rev-vdW-DF2//r2SCAN+rVV10 run on β-Si3N4(0001) carrying NH2 at 6.0 per nm² and NH at 6.0 per nm², with 4.0 NH2 per nm² converted to Cl, reaction NH2(surface) + 1/2 Cl2(g) → Cl(surface) + 1/2 N2(g) + H2(g), in-plane supercell area: 1.50 nm2 (remark: not checked against measurements) finished: mean energy change of the reaction on going from zero to this coverage = -0.42 eV
(RPA+rSE)@PBEsol//r2SCAN+rVV10 run on restructured clean m-HfO2(001) after adsorption of 0.9 HF molecules per nm², reaction HF(g) → HF(surface, split or whole), in-plane supercell area: 1.05 nm2 (remark: not checked against measurements; rSE may overbind here) finished: mean energy change of the reaction on going from zero to this coverage = -2.80 eV
(RPA+rSE)@PBEsol//r2SCAN+rVV10 run on OH-terminated α-cristobalite SiO2(101) (4.9 single Si-OH per nm²) after uptake of 3.7 HF per nm², reaction HF(g) → HF(surface, split or whole), in-plane supercell area: 1.63 nm2 (remark: not checked against measurements) finished: mean energy change of the reaction on going from zero to this coverage = -0.90 eV
RPBE//r2SCAN+rVV10 run on Al(111) surface carrying 10.9 adsorbed hydrogen atoms per nm², with no termination before adsorption, reaction H(g) → H(surface), in-plane supercell area: 0.83 nm2 (remark: r2SCAN+rVV10 missed its lab check; a rebuilt layer, which a real surface needn't reach) finished: mean energy change of the reaction on going from zero to this coverage = -2.08 eV
RPBE//r2SCAN+rVV10 run on Cu(110) surface carrying 5.6 adsorbed sulfur atoms per nm², with no termination before adsorption, reaction S(g) → S(surface), in-plane supercell area: 0.72 nm2 (remark: r2SCAN+rVV10 missed its lab check) finished: mean energy change of the reaction on going from zero to this coverage = -4.26 eV
r2SCAN+rVV10 run on initially bare rutile TiO2(110), after replacing 5.2 O per nm² by 2 Cl each, reaction O(surface) + Cl2(g) → 2 Cl(surface) + 1/2 O2(g), 1.15 nm² cell (remark: not checked against measurements; a rebuilt layer, which a real surface needn't reach; sensitive to the slab's thickness) finished: mean energy change of the reaction on going from zero to this coverage = -0.08 eV
rev-vdW-DF2//r2SCAN+rVV10 run on H-terminated Si(100)-(2×1), one H per dimer atom, after substituting Cl for 0.8 H per nm², reaction H(surface) + 1/2 Cl2(g) → Cl(surface) + 1/2 H2(g), in-plane supercell area: 1.18 nm2 (remark: r2SCAN+rVV10 missed its lab check on metals) finished: mean energy change of the reaction on going from zero to this coverage = -1.71 eV
HSE06//r2SCAN+rVV10 run on initially bare Ge(100), with buckled dimers (p(2×2)), after adsorbing 1.6 HBr per nm², reaction HBr(g) → HBr(surface, split or whole), 1.28 nm² cell (remark: r2SCAN+rVV10 missed its lab check on metals) finished: mean energy change of the reaction on going from zero to this coverage = -1.94 eV, coverage-averaged reaction energy, 0.8 nm⁻² → this coverage = -1.95 eV
r2SCAN+rVV10 run on a-Al2O3 with surface OH (rearranged structure) after OH → Cl exchange at 5.4 sites/nm², reaction OH(surface) + HCl(g) → Cl(surface) + H2O(g), in-plane supercell area: 1.11 nm2 (remark: not checked against measurements; a rebuilt layer, which a real surface needn't reach; one patch of a glass that a learned potential made) finished: mean energy change of the reaction on going from zero to this coverage = 0.05 eV, coverage-averaged reaction energy, 3.6 nm⁻² → this coverage = 0.36 eV
RPA@PBEsol//r2SCAN+rVV10 run on (100)-(2×1) Si0.5Ge0.5 with a single Cl on each dimer atom, after trading 4.9 Cl per nm² for F, reaction Cl(surface) + HF(g) → F(surface) + HCl(g), in-plane supercell area: 1.23 nm2 (remark: r2SCAN+rVV10 missed its lab check on metals; a rebuilt layer, which a real surface needn't reach; one random arrangement of the alloy) finished: mean energy change of the reaction on going from zero to this coverage = -0.05 eV
rev-vdW-DF2//r2SCAN+rVV10 run on AlN(10-10), with one OH on each top Al and one H on each top N, after adsorbing 4.3 HCl per nm², reaction HCl(g) → HCl(surface, split or whole), in-plane supercell area: 0.93 nm2 (remark: not checked against measurements; a rebuilt layer, which a real surface needn't reach; the starting surface has a lower form) finished: mean energy change of the reaction on going from zero to this coverage = -1.08 eV, coverage-averaged reaction energy, 2.2 nm⁻² → this coverage = -1.12 eV
RPBE//r2SCAN+rVV10 run on Ru(0001), with a quarter layer of O in hcp hollows (2×2), after adsorbing 11.9 Cl per nm², reaction Cl(g) → Cl(surface), 1.01 nm² cell (remark: r2SCAN+rVV10 missed its lab check; a rebuilt layer, which a real surface needn't reach) finished: mean energy change of the reaction on going from zero to this coverage = -2.06 eV